r2SCAN+rVV10 predicts that Ir substituting for Fe in L12 FePd3 (Pm-3m) (1 in 8) has a density of states within about 0.4 eV of the Fermi energy of 0.782 states/eV per atom, a near-E_F spin polarization of -48.96 % and a maximum local spin moment of 3.614 μ_B.
PBEsol gives the (010) MgHg2S3 surface (Imm2) (18.4 Å thin film) a calculated VBM–CBM gap of 0.9 eV.
r2SCAN+D3(BJ)-ATM gives a Se atom occupying a Te lattice site in Cs2TeOF4 (Cmcm) (1-in-4 replacement) a calculated widest DOS gap near the Fermi level E_F of 5.531 eV and a calculated HOMO-LUMO gap of 5.531 eV.
MACE-MPA-0 (machine-learned potential) predicts that ZrSnGe2Si4O16 (Cm) has a G_VRH of 138.8 GPa, an E_Hill of 346.4 GPa, an ω_max(Γ) of the simulation cell of 866.5 cm^-1, an excess enthalpy over a mechanical mixture of Pm SnGeSi2O8 and Pm ZrGeSi2O8 of 5.944 meV/atom, a ν_H of 0.248 and a speed of sound (longitudinal, polycrystalline) of 8.904 km/s.
r2SCAN gives a Sr atom occupying a Ca lattice site in Ca2Pd3Bi (R-3m) (x_Sr = 12.5%) a lattice parameter a of 5.712 angstrom, a unit cell dimension c of 13.59 angstrom, an average distance from the impurity site to the 16 nearest atoms of 3.388 angstrom and a lattice volume change on a per-atom basis of 1.061 %.
r2SCAN predicts that Sr3Zn11 (C2/m) has a lattice parameter a of 14.14 angstrom, a unit-cell edge length b of 9.239 angstrom and a unit cell dimension c of 4.457 angstrom.
HISS gives the (001) MoAl2 surface (Cmcm) (9.2 Å thin film) (remark: doubtful: it includes the strain energy of another functional's geometry) a surface energy of 2.6 J/m^2.
PBEsol predicts that neutral antisite Nb on the Sc sublattice in ScNb2Si2 (P4/mbm) (vs. pure elements, 30 atoms/cell) has an E_form of 0.2 eV.
r2SCAN+rVV10 predicts that the (110) TaMn surface (Pm-3m) (10.7 Å thin film) has a workfunction of 4.8 eV.
r2SCAN gives a Pb atom occupying a Bi lattice site in Pd3AuBi2Sb6 (R-3) (1-in-8 replacement) a lattice parameter a of 9.484 angstrom, a unit cell dimension c of 11.25 angstrom, an average distance from the impurity site to the 4 nearest atoms of 2.843 angstrom and a lattice volume change on a per-atom basis of -0.062 %.
N12-SX gives the (100) Mg2SnSiP4 surface (I-4) (8.7 Å thin film) an E_vac − E_CBM of 3.5 eV.
r2SCAN+D3(BJ) gives the (100) MoRh2 surface (Pnma) (7.1 Å thin film) a density of states within about 0.2 eV of the Fermi energy of 1.096 states/eV per atom.